Simulation summary

Q: What does r2SCAN+rVV10//rev-vdW-DF2 give for the reaction Al(CH3)3* → Al(CH3)2* + CH3* on Al-terminated Al3Ti(110) precovered with 8.6 Br per nm² (1.4 nm² cell) (remark: the same calculation in rev-vdW-DF2 missed its lab check on clean surfaces' barriers; the surface itself rearranges; the layer rearranges into a lower form than its reference; an adsorbed state may be short-lived; it may split as it lands; the layer has a lower arrangement that the search missed; counts from the reactant's rearranged layer; the top may be too high, as its layer is in a higher form than the reactant's; may include a further rebuilding of the surface)?
A: The activation barrier relative to the adsorbed reactant is 0.76 eV.

Q: What does rev-vdW-DF2 give for CH₃N(C)CH₂CH(CH₃)O* → CH₃N(C)CH₂C(CH₃)O* + H* on Ni(111) (remark: this method missed its lab check)?
A: The activation barrier relative to the adsorbed reactant is 1.06 eV.